Relaxed structures from a DFT study of interstitial Cl at the 1/2⟨110⟩ 60° dislocation in Ir (Fm-3m)

They can include metastable forms and reference structures, such as a clean host or a free molecule. Learned potentials proposed many of the starting structures, and made any amorphous part.

The defect in the dipole's cell (ClIr630), relaxed in PBEsol with the first 423 atoms held:
631
Lattice="41.2196 0 -0.6772 1.2199 26.5685 0.7014 0 0 8.1259" pbc="T T T"
Ir 24.336 1.26 -0.314
Ir 26.027 3.374 -0.24
Ir 27.737 5.492 -0.171
Ir 22.82 5.698 -0.175
Ir 40.429 3.069 -0.131
Ir 37.247 5.254 -0.142
Ir 34.148 7.5 -0.118
Ir 38.822 7.468 -0.115
Ir 29.502 7.641 -0.119
Ir 24.94 7.872 -0.109
Ir 20.484 8.04 -0.073
Ir 35.735 9.694 -0.085
Ir 40.367 9.702 -0.11
Ir 31.114 9.81 -0.072
Ir 26.536 10.019 -0.053
Ir 16.011 7.983 0.024
Ir 21.998 10.23 -0.01
Ir 28.119 12.183 -0.007
Ir 23.564 12.403 0.025
Ir 17.475 10.246 0.074
Ir 19.005 12.484 0.07
Ir 25.146 14.57 0.064
Ir 15.953 14.682 0.139
Ir 20.551 14.695 0.09
Ir 22.118 16.889 0.12
Ir 12.946 10.178 0.213
Ir 14.444 12.432 0.158
Ir 11.351 14.57 0.23
Ir 23.715 19.074 0.159
Ir 11.497 7.925 0.259
Ir 9.859 12.287 0.304
Ir 23.893 25.694 0.313
Ir 8.376 9.992 0.387
Ir 5.27 12.09 0.448
Ir 6.76 14.384 0.36
Ir 3.665 16.476 0.445
Ir 2.274 7.549 0.544
Ir 6.922 7.704 0.468
Ir 3.773 9.811 0.503
Ir 2.172 14.21 0.516
Ir 2.463 0.949 0.604
Ir 3.997 3.19 0.607
Ir 0.762 5.301 0.563
Ir 5.506 5.436 0.586
Ir 0.671 11.952 0.553
Ir 7.292 1.122 0.678
Ir 8.803 3.365 0.669
Ir 10.305 5.602 0.677
Ir 12.145 1.304 0.775
Ir 17.028 1.386 0.948
Ir 13.699 3.519 0.879
Ir 21.9 1.357 1.022
Ir 18.641 3.585 1.041
Ir 23.597 3.489 1.104
Ir 15.245 5.711 1.092
Ir 34.88 5.274 1.2
Ir 39.614 5.263 1.228
Ir 30.131 5.398 1.186
Ir 25.317 5.599 1.183
Ir 20.22 5.746 1.175
Ir 36.484 7.469 1.239
Ir 41.159 7.496 1.235
Ir 31.819 7.558 1.235
Ir 27.206 7.746 1.238
Ir 18.258 8.008 1.315
Ir 22.705 7.995 1.259
Ir 33.421 9.737 1.276
Ir 38.051 9.682 1.26
Ir 28.818 9.905 1.289
Ir 24.265 10.141 1.319
Ir 19.733 10.259 1.379
Ir 25.842 12.299 1.363
Ir 21.284 12.469 1.398
Ir 22.851 14.649 1.43
Ir 5.482 23.209 1.39
Ir 6.988 25.452 1.382
Ir 13.752 7.978 1.495
Ir 15.216 10.219 1.49
Ir 16.726 12.467 1.462
Ir 13.652 14.636 1.533
Ir 18.251 14.704 1.465
Ir 15.171 16.891 1.512
Ir 19.802 16.921 1.481
Ir 12.038 19.034 1.535
Ir 16.707 19.131 1.51
Ir 21.382 19.122 1.511
Ir 8.789 21.141 1.481
Ir 13.537 21.285 1.504
Ir 18.272 21.353 1.531
Ir 10.291 23.387 1.456
Ir 15.081 23.522 1.514
Ir 11.82 25.629 1.454
Ir 12.154 12.372 1.579
Ir 9.054 14.484 1.645
Ir 10.546 16.768 1.584
Ir 7.398 18.868 1.626
Ir 23.007 21.306 1.554
Ir 19.867 23.557 1.579
Ir 16.652 25.742 1.564
Ir 21.483 25.749 1.647
Ir 9.222 7.81 1.74
Ir 10.664 10.097 1.656
Ir 7.565 12.187 1.735
Ir 5.95 16.577 1.71
Ir 6.079 9.893 1.807
Ir 4.466 14.286 1.794
Ir 1.602 3.119 1.934
Ir 3.131 5.362 1.928
Ir 4.603 7.618 1.871
Ir 1.461 9.747 1.895
Ir 2.972 12.011 1.86
Ir 4.875 1.031 1.997
Ir 6.399 3.274 1.99
Ir 7.892 5.521 1.958
Ir 9.719 1.218 2.072
Ir 11.224 3.461 2.081
Ir 14.583 1.353 2.225
Ir 19.468 1.397 2.347
Ir 16.165 3.555 2.34
Ir 12.782 5.647 2.277
Ir 24.336 1.26 2.395
Ir 21.138 3.581 2.435
Ir 26.027 3.374 2.469
Ir 27.737 5.492 2.538
Ir 17.706 5.741 2.507
Ir 22.82 5.698 2.534
Ir 40.429 3.069 2.577
Ir 37.247 5.254 2.567
Ir 34.148 7.5 2.59
Ir 38.822 7.468 2.594
Ir 29.502 7.641 2.589
Ir 24.94 7.872 2.6
Ir 20.484 8.04 2.636
Ir 35.735 9.694 2.624
Ir 40.367 9.702 2.598
Ir 31.114 9.81 2.636
Ir 16.011 7.983 2.732
Ir 26.536 10.019 2.656
Ir 21.998 10.23 2.698
Ir 28.119 12.183 2.702
Ir 23.564 12.403 2.733
Ir 4.559 25.355 2.693
Ir 17.475 10.246 2.783
Ir 19.005 12.484 2.778
Ir 25.146 14.57 2.772
Ir 15.953 14.682 2.848
Ir 20.551 14.695 2.799
Ir 17.486 16.921 2.847
Ir 22.118 16.889 2.828
Ir 6.395 21.055 2.807
Ir 11.166 21.22 2.848
Ir 7.888 23.301 2.78
Ir 12.688 23.464 2.837
Ir 9.407 25.544 2.772
Ir 12.946 10.178 2.922
Ir 14.444 12.432 2.867
Ir 11.351 14.57 2.938
Ir 12.857 16.839 2.896
Ir 9.711 18.96 2.923
Ir 14.371 19.093 2.871
Ir 19.045 19.142 2.863
Ir 23.715 19.074 2.867
Ir 15.905 21.333 2.87
Ir 20.639 21.343 2.898
Ir 17.475 23.554 2.904
Ir 14.233 25.7 2.857
Ir 11.497 7.925 2.968
Ir 9.859 12.287 3.013
Ir 8.244 16.68 2.993
Ir 22.258 23.529 2.953
Ir 23.893 25.694 3.022
Ir 19.07 25.762 2.969
Ir 8.376 9.992 3.096
Ir 6.76 14.384 3.069
Ir 5.106 18.754 3.079
Ir 6.922 7.704 3.177
Ir 3.773 9.811 3.212
Ir 5.27 12.09 3.156
Ir 2.172 14.21 3.225
Ir 3.665 16.476 3.154
Ir 2.463 0.949 3.312
Ir 3.997 3.19 3.316
Ir 0.762 5.301 3.272
Ir 5.506 5.436 3.295
Ir 2.274 7.549 3.253
Ir 0.671 11.952 3.262
Ir 7.292 1.122 3.386
Ir 8.803 3.365 3.377
Ir 10.305 5.602 3.386
Ir 12.145 1.304 3.484
Ir 13.699 3.519 3.587
Ir 17.028 1.386 3.657
Ir 21.9 1.357 3.731
Ir 18.641 3.585 3.749
Ir 23.597 3.489 3.813
Ir 15.245 5.711 3.801
Ir 34.88 5.274 3.908
Ir 39.614 5.263 3.937
Ir 30.131 5.398 3.894
Ir 25.317 5.599 3.892
Ir 20.22 5.746 3.883
Ir 36.484 7.469 3.947
Ir 41.159 7.496 3.944
Ir 31.819 7.558 3.943
Ir 27.206 7.746 3.947
Ir 18.258 8.008 4.023
Ir 22.705 7.995 3.968
Ir 33.421 9.737 3.985
Ir 38.051 9.682 3.968
Ir 28.818 9.905 3.998
Ir 24.265 10.141 4.028
Ir 19.733 10.259 4.088
Ir 25.842 12.299 4.071
Ir 21.284 12.469 4.106
Ir 22.851 14.649 4.139
Ir 5.482 23.209 4.098
Ir 6.988 25.452 4.091
Ir 13.752 7.978 4.203
Ir 15.216 10.219 4.199
Ir 16.726 12.467 4.17
Ir 13.652 14.636 4.241
Ir 18.251 14.704 4.174
Ir 15.171 16.891 4.221
Ir 19.802 16.921 4.19
Ir 12.038 19.034 4.244
Ir 16.707 19.132 4.218
Ir 21.382 19.122 4.219
Ir 8.789 21.141 4.19
Ir 13.537 21.285 4.213
Ir 18.272 21.353 4.239
Ir 10.291 23.387 4.164
Ir 15.081 23.522 4.222
Ir 11.82 25.629 4.163
Ir 12.154 12.372 4.288
Ir 10.546 16.768 4.292
Ir 7.398 18.868 4.335
Ir 23.007 21.306 4.263
Ir 19.867 23.557 4.287
Ir 16.652 25.742 4.273
Ir 9.222 7.81 4.449
Ir 10.664 10.097 4.365
Ir 7.565 12.187 4.444
Ir 9.054 14.484 4.353
Ir 5.95 16.577 4.419
Ir 21.483 25.749 4.355
Ir 6.079 9.893 4.516
Ir 4.466 14.286 4.503
Ir 1.602 3.119 4.642
Ir 3.131 5.362 4.637
Ir 4.603 7.618 4.579
Ir 1.461 9.747 4.604
Ir 2.972 12.011 4.569
Ir 4.875 1.031 4.705
Ir 6.399 3.274 4.699
Ir 7.892 5.521 4.667
Ir 9.719 1.218 4.78
Ir 11.224 3.461 4.79
Ir 14.583 1.353 4.933
Ir 16.165 3.555 5.048
Ir 12.782 5.647 4.985
Ir 24.336 1.26 5.103
Ir 19.468 1.397 5.056
Ir 21.138 3.581 5.144
Ir 26.027 3.374 5.178
Ir 27.737 5.492 5.246
Ir 17.706 5.741 5.216
Ir 22.82 5.698 5.243
Ir 40.429 3.069 5.286
Ir 37.247 5.254 5.275
Ir 34.148 7.5 5.299
Ir 38.822 7.468 5.302
Ir 29.502 7.641 5.298
Ir 24.94 7.872 5.308
Ir 20.484 8.04 5.344
Ir 35.735 9.694 5.333
Ir 40.367 9.702 5.307
Ir 31.114 9.81 5.345
Ir 16.011 7.983 5.441
Ir 26.536 10.019 5.365
Ir 21.998 10.23 5.407
Ir 28.119 12.183 5.411
Ir 23.564 12.403 5.442
Ir 4.559 25.355 5.402
Ir 17.475 10.246 5.492
Ir 19.005 12.484 5.487
Ir 25.146 14.57 5.481
Ir 20.551 14.695 5.508
Ir 22.118 16.889 5.537
Ir 6.395 21.055 5.516
Ir 7.888 23.301 5.489
Ir 12.688 23.464 5.546
Ir 9.407 25.544 5.481
Ir 12.946 10.178 5.63
Ir 14.444 12.432 5.576
Ir 11.351 14.57 5.647
Ir 15.953 14.682 5.556
Ir 12.857 16.839 5.605
Ir 17.486 16.921 5.556
Ir 9.711 18.96 5.631
Ir 14.371 19.093 5.58
Ir 19.045 19.142 5.572
Ir 23.715 19.074 5.576
Ir 11.166 21.22 5.557
Ir 15.905 21.333 5.579
Ir 20.639 21.343 5.607
Ir 17.475 23.554 5.613
Ir 14.233 25.7 5.565
Ir 11.497 7.925 5.676
Ir 9.859 12.287 5.722
Ir 8.244 16.68 5.702
Ir 22.258 23.529 5.662
Ir 23.893 25.694 5.73
Ir 19.07 25.762 5.678
Ir 8.376 9.992 5.804
Ir 6.76 14.384 5.778
Ir 5.106 18.754 5.788
Ir 6.922 7.704 5.885
Ir 3.773 9.811 5.921
Ir 5.27 12.09 5.865
Ir 2.172 14.21 5.933
Ir 3.665 16.476 5.862
Ir 2.463 0.949 6.021
Ir 3.997 3.19 6.024
Ir 0.762 5.301 5.981
Ir 5.506 5.436 6.003
Ir 2.274 7.549 5.961
Ir 0.671 11.952 5.971
Ir 7.292 1.122 6.095
Ir 8.803 3.365 6.086
Ir 10.305 5.602 6.094
Ir 12.145 1.304 6.192
Ir 13.699 3.519 6.296
Ir 17.028 1.386 6.366
Ir 21.9 1.357 6.439
Ir 23.597 3.489 6.521
Ir 18.641 3.585 6.458
Ir 15.245 5.711 6.509
Ir 34.88 5.274 6.617
Ir 39.614 5.263 6.645
Ir 30.131 5.398 6.603
Ir 25.317 5.599 6.6
Ir 20.22 5.746 6.592
Ir 36.484 7.469 6.656
Ir 41.159 7.496 6.652
Ir 31.819 7.558 6.652
Ir 27.206 7.746 6.655
Ir 18.258 8.008 6.732
Ir 22.705 7.995 6.677
Ir 33.421 9.737 6.694
Ir 38.051 9.682 6.677
Ir 28.818 9.905 6.707
Ir 24.265 10.141 6.737
Ir 19.733 10.259 6.796
Ir 25.842 12.299 6.78
Ir 21.284 12.469 6.815
Ir 22.851 14.649 6.848
Ir 5.482 23.209 6.807
Ir 6.988 25.452 6.799
Ir 13.752 7.978 6.912
Ir 15.216 10.219 6.908
Ir 16.726 12.467 6.879
Ir 18.251 14.704 6.882
Ir 15.171 16.891 6.929
Ir 19.802 16.921 6.899
Ir 16.707 19.132 6.927
Ir 21.382 19.122 6.928
Ir 8.789 21.141 6.899
Ir 13.537 21.285 6.922
Ir 18.272 21.353 6.948
Ir 10.291 23.387 6.873
Ir 15.081 23.522 6.931
Ir 11.82 25.629 6.871
Ir 12.154 12.372 6.997
Ir 13.652 14.636 6.95
Ir 10.546 16.768 7.001
Ir 7.398 18.868 7.043
Ir 12.038 19.034 6.952
Ir 23.007 21.306 6.971
Ir 19.867 23.557 6.996
Ir 16.652 25.742 6.982
Ir 10.664 10.097 7.074
Ir 9.054 14.484 7.062
Ir 5.95 16.577 7.128
Ir 21.483 25.749 7.064
Ir 9.222 7.81 7.158
Ir 6.079 9.893 7.224
Ir 7.565 12.187 7.153
Ir 4.466 14.286 7.211
Ir 3.131 5.362 7.346
Ir 4.603 7.618 7.288
Ir 1.461 9.747 7.313
Ir 2.972 12.011 7.277
Ir 4.875 1.031 7.414
Ir 1.602 3.119 7.351
Ir 6.399 3.274 7.407
Ir 7.892 5.521 7.376
Ir 9.719 1.218 7.489
Ir 11.224 3.461 7.498
Ir 14.583 1.353 7.642
Ir 12.782 5.647 7.694
Ir 19.468 1.397 7.765
Ir 16.165 3.555 7.757
Ir 21.138 3.581 7.852
Ir 17.706 5.741 7.925
Ir 4.559 25.355 8.11
Ir 6.395 21.055 8.225
Ir 7.888 23.301 8.198
Ir 9.407 25.544 8.19
Ir 12.857 16.839 8.313
Ir 17.486 16.921 8.265
Ir 9.711 18.96 8.34
Ir 14.371 19.093 8.289
Ir 19.045 19.142 8.28
Ir 11.166 21.22 8.266
Ir 15.905 21.333 8.287
Ir 20.639 21.343 8.316
Ir 12.688 23.464 8.254
Ir 17.475 23.554 8.321
Ir 14.233 25.7 8.274
Ir 8.244 16.68 8.411
Ir 22.258 23.529 8.371
Ir 19.07 25.762 8.387
Ir 5.106 18.754 8.497
Ir 29.184 1.046 -0.283
Ir 34.026 0.855 -0.227
Ir 38.874 0.866 -0.157
Ir 35.649 3.054 -0.175
Ir 30.857 3.168 -0.215
Ir 32.511 5.318 -0.157
Ir 37.292 11.893 -0.07
Ir 38.823 14.121 -0.066
Ir 40.338 16.36 -0.091
Ir 41.809 18.602 -0.092
Ir 32.69 11.978 -0.036
Ir 34.261 14.143 -0.008
Ir 29.701 14.347 0.031
Ir 35.821 16.3 0.001
Ir 37.336 18.576 0.046
Ir 31.267 16.484 0.068
Ir 26.716 16.733 0.103
Ir 32.848 18.624 0.122
Ir 28.315 18.893 0.148
Ir 29.993 21.038 0.2
Ir 25.342 21.242 0.206
Ir 31.872 23.151 0.293
Ir 27.031 23.387 0.27
Ir 28.719 25.507 0.341
Ir 40.398 20.892 0.353
Ir 33.536 25.305 0.367
Ir 36.952 23.067 0.451
Ir 38.543 25.239 0.48
Ir 41.861 23.093 0.551
Ir 31.604 0.946 1.095
Ir 26.762 1.156 1.056
Ir 28.447 3.268 1.126
Ir 36.461 0.859 1.156
Ir 33.259 3.086 1.162
Ir 38.045 3.059 1.203
Ir 41.105 14.151 1.245
Ir 34.989 11.919 1.304
Ir 39.591 11.909 1.261
Ir 30.398 12.066 1.332
Ir 36.548 14.102 1.326
Ir 38.074 16.341 1.316
Ir 2.157 25.296 1.293
Ir 31.98 14.231 1.368
Ir 27.421 14.453 1.402
Ir 33.544 16.382 1.396
Ir 28.993 16.615 1.443
Ir 35.104 18.496 1.385
Ir 39.557 18.604 1.364
Ir 3.997 20.985 1.36
Ir 24.422 16.823 1.467
Ir 30.581 18.749 1.493
Ir 26.024 18.994 1.511
Ir 32.189 20.817 1.564
Ir 37.934 20.868 1.617
Cl 34.396 21.097 1.588
Ir 27.673 21.151 1.566
Ir 29.433 23.284 1.633
Ir 24.64 23.473 1.614
Ir 34.419 23.307 1.72
Ir 31.139 25.388 1.715
Ir 26.304 25.61 1.684
Ir 2.839 18.653 1.833
Ir 39.41 23.055 1.818
Ir 36.158 25.245 1.817
Ir 0.065 0.901 1.921
Ir 1.387 16.4 1.872
Ir 40.961 25.256 1.902
Ir 29.183 1.045 2.425
Ir 34.034 0.857 2.483
Ir 35.649 3.055 2.535
Ir 30.859 3.165 2.496
Ir 1.551 20.935 2.529
Ir 38.877 0.871 2.554
Ir 32.511 5.318 2.551
Ir 37.292 11.892 2.639
Ir 38.823 14.122 2.644
Ir 40.336 16.36 2.612
Ir 41.813 18.594 2.609
Ir 32.689 11.98 2.673
Ir 34.261 14.147 2.704
Ir 29.701 14.346 2.741
Ir 35.811 16.336 2.717
Ir 3.073 23.128 2.688
Ir 31.266 16.479 2.778
Ir 26.717 16.734 2.812
Ir 32.854 18.607 2.817
Ir 37.302 18.606 2.777
Ir 28.318 18.895 2.862
Ir 29.995 21.048 2.939
Ir 25.342 21.243 2.918
Ir 31.889 23.161 2.994
Ir 27.03 23.387 2.979
Ir 40.383 20.88 3.064
Ir 33.56 25.311 3.131
Ir 28.717 25.506 3.053
Ir 37.031 23.062 3.158
Ir 38.556 25.25 3.204
Ir 35.786 20.804 3.314
Ir 41.864 23.085 3.259
Ir 31.611 0.947 3.812
Ir 26.762 1.156 3.765
Ir 28.449 3.266 3.835
Ir 36.44 0.837 3.867
Ir 38.038 3.05 3.914
Ir 33.255 3.093 3.871
Ir 34.991 11.917 4.012
Ir 39.591 11.908 3.969
Ir 30.398 12.066 4.041
Ir 36.543 14.114 4.029
Ir 41.106 14.15 3.951
Ir 38.076 16.34 4.017
Ir 2.155 25.296 4.003
Ir 31.975 14.228 4.079
Ir 27.423 14.46 4.111
Ir 33.537 16.38 4.109
Ir 39.565 18.579 4.058
Ir 4.009 20.983 4.069
Ir 29.003 16.627 4.154
Ir 24.421 16.824 4.176
Ir 35.073 18.513 4.165
Ir 30.611 18.786 4.203
Ir 26.021 18.997 4.22
Ir 32.331 20.913 4.277
Ir 27.684 21.153 4.281
Ir 29.438 23.285 4.342
Ir 24.64 23.474 4.323
Ir 38.071 20.85 4.382
Ir 34.394 23.044 4.393
Ir 31.147 25.39 4.422
Ir 26.3 25.611 4.393
Ir 2.843 18.65 4.538
Ir 39.445 23.063 4.549
Ir 36.058 25.187 4.517
Ir 0.065 0.902 4.631
Ir 1.387 16.399 4.579
Ir 40.962 25.259 4.613
Ir 29.189 1.045 5.134
Ir 34.033 0.86 5.189
Ir 35.647 3.053 5.243
Ir 30.851 3.182 5.203
Ir 1.608 20.932 5.237
Ir 38.847 0.847 5.259
Ir 32.512 5.321 5.261
Ir 37.293 11.89 5.347
Ir 38.824 14.118 5.349
Ir 40.338 16.356 5.321
Ir 41.817 18.594 5.313
Ir 32.69 11.978 5.382
Ir 34.261 14.138 5.41
Ir 29.699 14.344 5.449
Ir 35.819 16.319 5.419
Ir 3.083 23.135 5.394
Ir 31.276 16.51 5.488
Ir 26.718 16.735 5.52
Ir 37.327 18.575 5.471
Ir 32.872 18.681 5.543
Ir 28.318 18.892 5.566
Ir 34.63 20.763 5.648
Ir 30.01 21.045 5.631
Ir 25.336 21.243 5.625
Ir 31.904 23.166 5.706
Ir 27.034 23.389 5.688
Ir 40.458 20.876 5.769
Ir 36.854 22.916 5.849
Ir 33.604 25.271 5.817
Ir 28.729 25.505 5.76
Ir 38.493 25.191 5.906
Ir 41.876 23.093 5.97
Ir 31.611 0.949 6.506
Ir 26.762 1.157 6.473
Ir 28.448 3.267 6.543
Ir 36.43 0.834 6.571
Ir 38.036 3.047 6.619
Ir 33.256 3.092 6.577
Ir 34.991 11.915 6.72
Ir 39.59 11.91 6.679
Ir 30.398 12.067 6.75
Ir 36.544 14.111 6.738
Ir 41.105 14.152 6.662
Ir 38.08 16.331 6.732
Ir 2.165 25.298 6.711
Ir 31.977 14.233 6.782
Ir 27.423 14.46 6.82
Ir 33.539 16.379 6.817
Ir 35.1 18.491 6.832
Ir 39.58 18.568 6.754
Ir 3.988 20.985 6.773
Ir 29 16.625 6.859
Ir 24.421 16.824 6.883
Ir 30.604 18.782 6.911
Ir 26.021 18.996 6.928
Ir 38.126 20.804 7.016
Ir 32.338 20.904 6.986
Ir 27.685 21.152 6.976
Ir 29.44 23.284 7.049
Ir 24.641 23.474 7.031
Ir 34.374 22.998 7.131
Ir 31.15 25.388 7.131
Ir 26.301 25.611 7.101
Ir 39.432 23.06 7.239
Ir 36.031 25.189 7.218
Ir 0.067 0.902 7.337
Ir 1.387 16.401 7.29
Ir 2.84 18.651 7.25
Ir 40.965 25.26 7.319
Ir 35.804 20.754 7.984
Ir 1.591 20.941 7.963
Ir 3.086 23.136 8.106
